ScIn3O6 (R3), Cd substituting for In (site 3 of 3), 1 in 12; LDA; computed maximum gap around the Fermi energy 2.118 eV; computed ε(lowest unoccupied) − ε(highest occupied) 0.000 eV
Ge2BiSbTe5 (R3m); revPBE; computed maximum gap around the Fermi energy 0.244 eV; computed ε(lowest unoccupied) − ε(highest occupied) 0.244 eV
Al2GaIn3N6 (P3m1, trigonal), Sc-for-In substitution (site 3 of 3), 1 in every 9 substituted; PBEsol; computed maximum gap around the Fermi energy 0.429 eV; computed ε(lowest unoccupied) − ε(highest occupied) 0.429 eV
CuLi11Nb4S16 (I-42m, tetragonal); LDA; computed maximum gap around the Fermi energy 2.220 eV; computed ε(lowest unoccupied) − ε(highest occupied) 2.220 eV
ordered Ge0.25Si0.75 (P3m1, trigonal); r2SCAN+rVV10; computed maximum gap around the Fermi energy 0.496 eV; computed ε(lowest unoccupied) − ε(highest occupied) 0.496 eV
NaCrSSe (R3m); PBEsol; computed maximum gap around the Fermi energy 0.848 eV; computed ε(lowest unoccupied) − ε(highest occupied) 0.848 eV
ordered Mg0.5Zn0.5O (P3m1, trigonal), In-for-Zn substitution, 1 in every 9 substituted; PBEsol; computed maximum gap around the Fermi energy 1.409 eV; computed ε(lowest unoccupied) − ε(highest occupied) 0.000 eV [experiment: Mg0.5Zn0.5O (alloy): band gap 4.5 eV (film)]
ordered Hf0.5Ti0.5O2 (Pmc21, orthorhombic), neutral Hf vacancy defect, 24-atom host supercell; rev-vdW-DF2; computed maximum gap around the Fermi energy 2.721 eV; computed ε(lowest unoccupied) − ε(highest occupied) 0.000 eV [experiment: Hf0.5Ti0.5O2 (orthorhombic, Pbcn): optical gap 3.42 eV (nanostructure, nanocrystalline sputtered film, allowed indirect transition, optical transmission)]
Zn2Ga3AlO8 (R-3m), neutral Al-on-Zn antisite, 28-atom cell; revPBE; computed maximum gap around the Fermi energy 2.846 eV; computed ε(lowest unoccupied) − ε(highest occupied) 0.000 eV
Mg4SSe3 (R3m), neutral Se vacancy (site 2 of 3), 32-atom cell; B3LYP; computed maximum gap around the Fermi energy 2.629 eV; computed ε(lowest unoccupied) − ε(highest occupied) 2.629 eV
Pb2HfTiO6 (Pmm2); SCAN; computed maximum gap around the Fermi energy 2.680 eV; computed ε(lowest unoccupied) − ε(highest occupied) 2.680 eV
Cd4MnS5 (Cm, monoclinic); HSE06; computed maximum gap around the Fermi energy 1.796 eV; computed ε(lowest unoccupied) − ε(highest occupied) 1.796 eV; largest atomic spin magnetic moment 4.492 μB